Simulation summary

According to r2SCAN+rVV10, atomic F adsorbed on bare Si0.5Ge0.5(100), with buckled dimers (p(2×2)) (0.82/nm² coverage) (remark: one random arrangement of the alloy) has a shortest bond from adsorbate F to surface Si of 1.61 Å.

According to BEEF-vdW on rev-vdW-DF2 geometries, an ordered monolayer of the carboxylic acid C3H6O2 (R-COOH → RCOO* + ½ H2, R = ethyl) on clean Cu(100) (remark: this kind of calculation missed its lab check) has a packing density with the lowest energy per molecule (out of 3.94, 4.51 and 5.26) of 4.51 molecules/nm².

According to HSE06 (relaxed in HSE06), interstitial oxygen in amorphous gallium zinc oxide (Ga:Zn = 1:5) (peroxo species when q = 0, r(O–Zn) = 1.93, 2.08 Å and, for the partner atom, r(O′–Zn) = 1.94, 1.98 Å) (remark: a learned potential made the glass; not checked against measurements, and a related check on crystals missed; the RPA puts such levels lower in energy; one site in one model; includes a lasting rearrangement of the glass) has a transition level below conduction band (0/-2) of 1.20 eV.

At the DFT (r2SCAN) level, interstitial H at the coincidence interface of C54 TiSi2(001) with bcc Ta(110) (one solute atom per 1.18 nm², matched at 6:15 surface cells, rotated by 10.7°, Ta strained by 1.6% and 0.2%, with a the shortest axis and c the longest) (remark: this method missed its lab check; an idealized interface, with no sites tried inside the Ta; the conductor would break within itself first) shows a Rice-Wang change in the work of separation per solute atom (negative if embrittling) (solute on the Ta fracture surface) of -0.67 eV and a change in the work of separation per area (solute on the Ta fracture surface) of -0.09 J/m².

According to rev-vdW-DF2//r2SCAN+rVV10, the etch step CF3I(g) → CF2 (on 1 N) + F (on 1 Si) + I (on 1 Si) (CF3I breaking its C-I bond) on bare β-Si3N4(0001) (1.50 nm² cell) (remark: not checked against measurements; the surface is metastable, as it has a lower form) has an activation barrier (from the adsorbed state) of 1.40 eV, a transition-state energy (relative to the separated reactants) of 0.21 eV and a reverse barrier of 4.94 eV.

According to LC-ωPBE-D3(BJ)/SMD//B3LYP-D4 with no outer waters, the aqueous conversion of [Ta(C4H3O6)(OH)3]⁻ (distorted octahedral, singlet, ligand bound by 1 alcohol O and 2 carboxyl O, protonated at alcohol O) to [Ta(C4H3O6)(OH)3(H2O)]⁻ (octahedral, singlet, ligand bound by 1 alcohol O and 1 carboxyl O, protonated at alcohol O) (balanced by liquid water; ligand, in any protonation state: L-tartrate) (remark: not checked against measurements) has a standard Gibbs energy change at 25 °C of 22.7 kJ/mol.

At the HSE06 on r2SCAN geometries level, an O atom (bonded to 2 In and 1 Zn; to 3 In and 1 Zn without the defect; 3.66 Å from the defect) at interstitial H (charge -1; as a hydroxyl; nearest metals Zn at 2.4 Å, Zn at 2.4 Å, In at 2.5 Å, In at 2.6 Å and Zn at 3.4 Å) in In-Zn-O in the amorphous phase (In:Zn at. ratio 1:3) (remark: such values missed their lab check; a learned potential made the glass; it may ionize in a larger cell; metals trap two of the electrons, and in HSE06 such forms are almost never as stable as charge +1) shows a quadrupole coupling C_Q of ¹⁷O of 5.57 MHz.

At the r2SCAN+rVV10 level, the etch step (*O)SiF3 + HF(g) → *OH + SiF4(g) (HF breaking the last Si-O back bond; once the site has reacted with 1 HF) on a-SiO2 with 4.1 F atoms/nm² (at the Si atom initially coordinated to three F at 1.56, 1.57 and 1.57 Å and one O at 1.61 Å, breaking the 1.61 Å bond, 1.45 nm² supercell) (remark: one patch of a glass that a learned potential made; one site of one small amorphous model; the surface is metastable, as it has a lower form) shows a change in the cell's outward dipole (at the transition state, from the surface before the step) of -0.02 e Å and a change in the cell's outward dipole (after the step, with any gaseous product gone, from the surface before the step) of -0.12 e Å.

According to DFT (r2SCAN), a substitutional Cr impurity at the Zr site (CrZr) in monoclinic zirconium dioxide in P2_1/c, #14 (overall spin moment 1 μB when the defect charge is +1, 2 μB when it is 0) has a mass-weighted displacement ΔQ between the charge states (+1/0) of 2.40 amu^½ Å and a largest displacement of an atom between the charge states (+1/0) of 0.21 Å.

According to PBEsol on r2SCAN+rVV10 geometries, a free-standing (111) film of 5 cation layers cut from polar orthorhombic (Pca21) Hf0.5Zr0.5O2 (polar axis c, Hf and Zr in alternate planes, with 2 H2O taken up on each face per 45 Å² cell) (remark: not checked against measurements; includes the effect of the field from its faces' net charge) has an excess energy per surface area (mean of both faces, relative to the crystal and free H2O at 0 K) of 0.369 J/m² and an energy relative to the bulk monoclinic (P21/c) phase and free H2O at 0 K of 159.7 meV per cation.

According to HSE06 ΔSCF on r2SCAN+rVV10 geometries, a surface O atom (bonded to Ga, Zn and In, and to Si of the adsorbate; 1.8 Å below the adsorbate-free surface's top heavy atom) beside intact adsorbed SiF4 on clean amorphous InGaZnO4 surface (adsorption density 0.86 nm⁻²) (remark: its lab check passed, but had no case like this; one small patch, and a learned potential made the glass) has a core-level O 1s binding energy (from the vacuum level of the adsorbate-free surface, calibrated to one measured line) of 536.95 eV and a core-level O 1s binding-energy shift (relative to the substrate's own line) of 0.90 eV.

At the CCSD(T)//ωB97M-V level, the gas-phase reaction BiH2Br → BiH + HBr (remark: not checked against measurements; the products need a change of spin) shows an activation enthalpy at 298 K (one step) of 134.3 kJ/mol.

At the hybrid DFT (HSE06) level, oxygen vacancy with 2 incorporated hydrogen atoms near the interface of amorphous Al2O3 on amorphous InGaZn4O7 (5.2 Å into the a-Al2O3 from interface 1) (remark: one site in one model; a nearby site is lower; a lower state of another sort isn't counted; includes a wider rearrangement of the stack; a lower structure may be missing; not checked against measurements) shows a binding energy (positive if bound) relative to 2 free H atoms (charge +2 before and after) of 4.46 eV and a binding energy (positive if bound) relative to 2 free H atoms (Fermi level at the CBM of amorphous InGaZn4O7) of 4.46 eV.

At the rev-vdW-DF2 level, C2H2 adsorbed on the Pt (111) facet shows a zero-point energy change on adsorption of 0.1 eV, a net Bader charge on the adsorbate of -0.08 e, a work function change on adsorption (one adsorbate per 1.29 nm²) of -0.45 eV and a highest harmonic wavenumber of the adsorbate of 3050 cm-1.

At the optB88-vdW//rev-vdW-DF2 level, RhH(PF3)4 adsorbed on Si-terminated MnP-type RhSi(011) (axes b < a < c) (remark: the same calculation in rev-vdW-DF2 missed its lab check) shows an adsorption energy (negative if bound) of -0.86 eV and a formation energy (against Rh(s), HF(g), PH3(g) and H2(g)) of -8.86 eV.

At the B3LYP-D4/C-PCM with no outer waters level, the aqueous [Mn(C4H4O6)(H2O)3] complex (octahedral, sextet, ligand bound by 1 alcohol OH and 2 carboxyl O, protonated at alcohol O and coordinated alcohol O; ligand, in any protonation state: L-tartrate) shows a O-H bond length of the most positive H of 0.971 Å, a zero-point energy of 426.9 kJ/mol and a coordination number of Mn of 6.

According to binary-encounter-Bethe (BEB) theory on Hartree-Fock orbitals with an ωB97M-V threshold, gaseous WO2(OMe) (name: methoxodioxotungsten) (remark: not checked against measurements; Hartree-Fock's electronic state may differ from DFT's) has a total electron-impact ionization cross section at 70 eV of 10.2 Å², a total electron-impact ionization cross section at 100 eV of 10.4 Å², a total electron-impact ionization cross section at 200 eV of 8.89 Å², a total electron-impact ionization cross section at 500 eV of 5.53 Å² and a total electron-impact ionization cross section at 1000 eV of 3.44 Å².

At the r2SCAN+rVV10 level, wurtzite GaN alloyed with B at 8.33% of the cation sites (unstressed, disorder represented by a single Ga44B4N48 quasirandom cell) (remark: not checked against measurements) shows a static permittivity perpendicular to c (at fixed strain) of 9.74 and a static permittivity along c (at fixed strain) of 10.92.

According to r2SCAN+rVV10, the SrMoO3(001)/wz-AlN(0001)/SrMoO3(001) heterostructure in short circuit with SrO electrode termination at both interfaces (8 cation planes thick, cubic perovskite SrMoO3 strained to fit the film, single domain) (remark: not checked against measurements; an electrode reconstructed; an interface reacted) has an out-of-plane zero-field polarization of the structure in the film's middle (counted from the layered hexagonal structure) of 123.4 μC/cm² and an out-of-plane strain in the film's middle (relative to the bulk at the same in-plane lattice) of -1.0 %.

At the transition-state theory on r2SCAN+rVV10 level, the reaction C5H9O2* + H2 → tBuCOOH + H* at a full inhibitor layer of pivalic acid (bound by tBuCOOH + OH* → C5H9O2* + H2O; 3.6 per nm²) on amorphous Al2O3 film surface with an areal OH density of 7.2/nm² (10 Pa gas pressure, 1.11 nm² cell) (remark: this method missed its lab check on layers' densities and losses; a higher saddle may lie on the way; one patch of a glass that a learned potential made; the loss may only thin the layer; the slab has a lower form) shows a log10 of the net rate per site in s⁻¹, ignoring competing reactions (150 °C) of -18.2, a log10 of the net rate per site in s⁻¹, ignoring competing reactions (250 °C) of -13.2, a log10 of the net rate per site in s⁻¹, ignoring competing reactions (350 °C) of -9.8 and a log10 of the net rate per site in s⁻¹, ignoring competing reactions (450 °C) of -7.4.

At the r2SCAN ΔSCF level, a Ga atom (with a share of the trapped electrons; neighbours O at 1.88, 1.90 and 1.92 Å; nearest metal In at 2.59 Å; 2.57 Å from the defect) at an O vacancy holding one H (charge -1; as H on metal; the missing O was bonded to 2 Ga and 1 Zn; nearest metals Zn at 1.7 Å, Ga at 1.8 Å, Ga at 2.6 Å, Zn at 2.9 Å and In at 3.2 Å) in amorphous mixed oxide of indium, gallium and zinc in the atomic proportions 2:1:2 (remark: not checked against measurements; a learned potential made the glass; it may ionize in a larger cell; metals trap two of the electrons, and in HSE06 such forms are almost never as stable as charge +1; includes a lasting rearrangement of the glass; without the cell's charged background, about 0.2 eV higher per unit of positive charge) shows a core-level Ga 2p binding-energy shift (relative to its element's mean in the defect-free film) of -0.42 eV.

According to r2SCAN+rVV10//rev-vdW-DF2, the dissociation of adsorbed CH3CH2CH2CH into adsorbed CH3CH2CH2C and H on Rh(111) (remark: not checked against measurements; the slab's lower magnetic state isn't used) has a reaction energy (each species adsorbed separately) of -0.85 eV.

At the LDA on r2SCAN+rVV10 geometries level, the Al(111)/w-Al0.67Sc0.33N(0001)/Al(111) capacitor in short circuit (6 cation layers thick, ordered alloy with minority cations in zigzag chains, fcc Al strained to match the film, abrupt interfaces, single domain) (remark: the same calculation in r2SCAN+rVV10 missed its lab check; the film is so thin that its interfaces distort its middle; an electrode reconstructed; includes any change in the interface's bonding) shows a change in the electron barrier on polarization switching (pointing away from the electrode minus toward it) of -0.15 eV.

At the DFT (r2SCAN) level, interstitial O at the Σ5 (310)[001] symmetric tilt grain boundary in L12 Al3Sc (most stable site, one solute atom per 1.06 nm²) shows a shortest O-Al distance from the solute of 1.80 Å, a shortest O-Sc distance from the solute of 2.05 Å and a Voronoi volume of the O solute of 12.9 Å³.

According to PBE0-D4//rev-vdW-DF2, the Cu4(C3H9O3P)4(O2CCF3)4 crystal (C3H9O3P: SMILES COP(OC)OC) (molecular solid with P-1 symmetry, 2-formula-unit primitive cell, idealized ordered version of a disordered crystal) (remark: the same calculation in rev-vdW-DF2 missed its lab check on differences between like compounds; melting and decomposition are ignored; this method overstates metal-organics' vapor pressures, on average over tenfold; a very soft mode may overstate the entropy and pressure) has a log10 of the vapor pressure in Pa (25 °C) of -5.3, a log10 of the vapor pressure in Pa (125 °C) of 0.6, a log10 of the vapor pressure in Pa (175 °C) of 2.6, a log10 of the vapor pressure in Pa (225 °C) of 4.1 and a sublimation temperature at a vapor pressure of 1 Torr of 436 K.

At the PBEsol + harmonic transition-state theory on rescaled r2SCAN geometries and vibrations level, H migration by the interstitial mechanism in RhAl in Pm-3m (no tunneling) (remark: not checked against measurements) shows a log10 of the diffusivity in m²/s (100 °C) of -11.7, a log10 of the diffusivity in m²/s (400 °C) of -9.4, a log10 of the diffusivity in m²/s (800 °C) of -8.4, an activation energy of diffusion (Arrhenius slope at 400 °C) of 0.38 eV and a log10 of the diffusion prefactor D0 in m²/s (400 °C) of -6.6.

According to HSE06-D3(BJ)//r2SCAN+rVV10, the reaction SiH3* + H* → SiH2* + H2(g) (elimination from an adsorbed fragment; the group's H leaves with the other site's H) at two bonded surface atoms (Si-SiH3 and Si-H) on otherwise H-passivated Si(110) surface (A = 1.25 nm² per surface cell) (remark: not checked against measurements) has a reaction energy (to the separated products, at the best site found) of 1.71 eV.

At the ωB97M-V//ωB97X-D3(BJ) level, gaseous CHF2Cl (name: chlorodifluoromethane) (remark: not checked against measurements) shows an adiabatic electron affinity (the anion is in loosely held pieces) of 0.44 eV.

According to ωB97X-D3(BJ), gaseous Hf(Si(OSiH3)3)(CH3O)2Cp has a dipole moment of 4.64 D.

According to r2SCAN-D4//ωB97X-D3(BJ), the gas-phase ion-pair formation e⁻ + Ru(cod)(CO) → Ru(cod)⁻ + CO⁺ + e⁻ (cod: 1,5-cyclooctadiene) (remark: not checked against measurements) has a thermochemical threshold energy at 0 K of 15.70 eV.

At the r2SCAN+rVV10 level, HfO2 in the orthorhombic Pbcn structure with 3.12% Ca on the cation sublattice and 1.56% charge-compensating vacancies on the O sublattice (polar-phase (001) in-plane lattice, ε_∥ = -3%, this phase in its lowest-energy epitaxial orientation, single quasirandom Hf31CaO63 supercell) shows a mean Bader charge of Ca of 1.58 e, a mean Bader charge of Hf of 2.72 e and a mean Bader charge of O of -1.37 e.

According to LC-ωPBE-D3(BJ)/SMD//B3LYP-D4, water attack facilitated by H3PO4(aq) on the SiN_x model cluster Si(NH2)2(OH)-N(SiH3)2 with rupture of the Si–N bond (explicit solvation by 3 further H2O, 1 mol dm⁻³ etchant, by an associative mechanism) (remark: this method missed its lab check) has a Gibbs energy of the seventh intermediate relative to the separated reactants (adduct, 25 °C) of -14.7 kJ/mol, a Gibbs energy of the eighth transition state relative to the separated reactants (H transfer, 25 °C) of -2.4 kJ/mol, a Gibbs energy of the eighth intermediate relative to the separated reactants (adduct, 25 °C) of -42.3 kJ/mol, a Gibbs energy of the ninth transition state relative to the separated reactants (Si-N breaks, 25 °C) of -25.0 kJ/mol and a Gibbs energy of the product complex relative to the separated reactants (25 °C) of -79.1 kJ/mol.